Calculated properties

rhombohedral antimony tritelluride in R-3m, Mg replacing Sb, 12.5% Mg doping by PBE+D3 -> calculated largest energy gap near the Fermi level 0.325 eV, calculated HOMO-LUMO gap 0.000 eV; vs lab value: undoped Sb2Te3 (rhombohedral, R-3m): band gap 0.3 eV
CrOCl in Pmmn, sheet, 1 layer by rev-vdW-DF2 -> maximum site-projected spin moment 2.832 μ_B
alpha-lithium metaaluminate (11-20) surface, 8.4 Å slab by GGA-PBEsol -> E_vac − E_CBM 2.31 eV
tetragonal Ag2SrSi2 (100) surface in I4/mmm, 6.6 Å slab by GGA-PBE -> average nearest-neighbour interatomic distance 2.615 Å, geometric slab thickness excluding atomic radii 4.654 Å, minimum atomic pair distance r_min 2.294 Å